formula, system, functional, Hirshfeld charge on Hf in the product [e], Hirshfeld charge q(Si) at the product's reaction site [e]
the gas-phase reaction Hf(CH3O)(MeCp)2(CH3) + cyclo[CH2SiH2CH2SiH2] → Hf(CH2SiH2CH2SiH2OCH3)(MeCp)2(CH3), second reactant: a molecular model of a carbosilane ring of two Si; surface modeled: a low-k organosilicate, ωB97X-D3(BJ), 0.53, 0.38